amorphous Al2O3 with 7.2 OH per nm², reaction O-H* + Mo(PhEt)2 → O-Mo(PhEt)(PhEt·H)* (Mo(PhEt)2 = bis(ethylbenzene)molybdenum) at a full inhibitor layer of butylphosphonic acid (bound by BuPO3H2 + OH* → PC4H10O3* + H2O; 5.4 per nm²), 1.11 nm² cell, gas at 10 Pa by transition-state theory on optB88-vdW//r2SCAN+rVV10 (remark: not checked against measurements; a surface atom is drawn up, over an unknown barrier; crowded by its periodic images; from a constrained structure, not a true saddle; one patch of a glass that a learned potential made; the final products' energy is unknown; the reference layer relaxed to a lower form; the slab has a lower form; with estimated vibrations) => common logarithm of the net per-site reaction rate in s⁻¹ at 150 °C, competition from other reactions ignored -189.6, common logarithm of the net per-site reaction rate in s⁻¹ at 250 °C, competition from other reactions ignored -153.8, common logarithm of the net per-site reaction rate in s⁻¹ at 350 °C, competition from other reactions ignored -129.5
3C-SiC, Nb-for-Si substitution (Nb_Si), charge +1, no free-carrier scattering, 1e20 defects/cm³, 300 K, relaxation-time approximation by r2SCAN + T-matrix and Boltzmann transport (remark: this method missed its lab check on dopants that give free carriers; the defect's scattering is probably a little low; may not be converged in the phonon mesh) => 50% accumulation frequency of the lattice thermal conductivity 2.1 THz, cutoff phonon mean free path for 50% accumulation of κ_lat 2300 nm
fragmentation of gas-phase InH₂(OH)⁺ to OH⁺ and neutral InH₂ by ωB97M-V//ωB97X-D3(BJ) (remark: not checked against measurements) => D(0 K) 7.14 eV
Mo at the Σ11 (113)[1-10] symmetric tilt grain boundary in fcc Cu, substituting for Cu, 3.14 solute atoms per nm² by LDA + Landauer transport (remark: the same calculation in r2SCAN missed its lab check on pure metals' clean boundaries; what a magnetic solute adds depends strongly on the functional; the functionals differ on the solute's moment; may not be converged; its magnetic state is unsure) => spin-resolved specific resistance (spin up) 1.91 fΩ m², spin-down areal resistance 1.91 fΩ m²
Si [Fd3̄m], silicon recoil atom, bonded to 4 Si, 144-atom cell at 0 K, kicked along [-0.49 -1 -0.87], 56° from pointing at a bonded neighbour, on a line that passes 1.4 Å from the Si atom 3.6 Å ahead by r2SCAN molecular dynamics => maximum PKA displacement at a recoil energy of 18.8 eV 5.51 Å, maximum PKA displacement at a recoil energy of 20.6 eV 7.40 Å
single In interstitial in a-C:H with 36% H content, Fermi level at mid-gap by r2SCAN+rVV10 on r2SCAN geometries (remark: not checked against measurements; the glass is a bond-switching model; the cell was lower at charge 0, which isn't counted) => ground-state charge state 1 e
equilibrium C₆H₇O₇⁻(aq) ⇌ C₆H₆O₇²⁻(aq) + H⁺(aq), ligand, in any protonation state: citrate by ωB97M-V/C-PCM//B3LYP-D4 with no outer waters and a literature proton hydration energy (remark: the same calculation in ωB97M-V/SMD missed its lab check) => pK_a at 25 °C 4.0
the gas-phase ion-pair formation e⁻ + CHFClBr → CHFCl⁺ + Br⁻ + e⁻ by ωB97M-V//ωB97X-D3(BJ) (remark: not checked against measurements) => thermochemical threshold at 0 K 7.80 eV
reaction of H₃O⁺(aq) with the low-k SiOCH model cluster Si(CH₃)₂(OH)-CH₃ that hydrolyzes the Si–C bond, 3 further explicit waters, etchant at 1 mol/L, an alternative to the lowest path found, direct path with no adduct by ωB97M-V/C-PCM//B3LYP-D4 (remark: this method missed its lab check; probably too high, as the hydronium must stay beside the bond) => activation free energy at 25 °C (largest rise from the reactants or any earlier minimum) 165.6 kJ/mol
F-covered Ru(0001) (4.0 F atoms per nm² on the terrace), etch step *RuF3 + *F → RuF4(g) (the Ru is an adatom, and takes F from the terrace), 1.01 nm² cell by transition-state theory on r2SCAN+rVV10 (remark: not checked against measurements; a higher saddle may lie on the way; a structure isn't fully relaxed; the products lie above the transition state) => log10 of the rate constant for crossing the barrier (in s⁻¹) at 25 °C 1.8, log10 of the rate constant for crossing the barrier (in s⁻¹) at 250 °C 6.4, log10 of the rate constant for crossing the barrier (in s⁻¹) at 600 °C 8.9
an extra Cu atom in amorphous As2Se3, charge +1, Fermi level at mid-gap, mean over cells' lowest sites by r2SCAN+rVV10 on r2SCAN geometries (remark: not checked against measurements; a learned potential made the glass; the guest binds to a flaw of the glass in some cells) => dissolution energy relative to bulk Cu -0.03 eV, solution energy relative to an isolated Cu atom -4.17 eV
ordered In₀.₁₂₅Al₀.₈₇₅N [Cm], interstitial P (Pᵢ), an ordered alloy by DFT-HSE06 (remark: a lower state may be missing; this method missed its lab check on levels) => ZPL of the conduction-band-to-defect transition (initial charge state +1) 2.46 eV, lattice relaxation energy for electron capture by the +1 charge state 0.73 eV, average phonon energy for electron capture in charge state +1 85 meV, lower bound on the HR factor for electron capture at charge +1 8.6, classical CC-diagram barrier to nonradiative electron trapping by a defect of charge +1 1.03 eV, peak emission energy E_em for electron capture at charge +1 (if radiative) 1.73 eV